Calculations on a (11$\bar{2}$0)-oriented Hg$_2$NaRbBr$_6$ surface (R$\bar{3}$) (thickness t = 14.2 Å) with PBEsol+D3 (remark: doubtful: the cells may differ in a second way, such as a distortion that only some of them made, so their differences needn't come from the stated change) yield an electron affinity of 4.39 eV.